At the r2SCAN level, C on Si's site next to interstitial N in diamond cubic Si (Fd-3m) (charge -1, Cs symmetry, atom: the defect's C, with 4 Si as neighbours) shows an on-site force constant (stiffest axis, with all other atoms held) of 19.8 eV/Å², an on-site force constant (middle axis, with all other atoms held) of 14.2 eV/Å² and an on-site force constant (softest axis, with all other atoms held) of 12.5 eV/Å².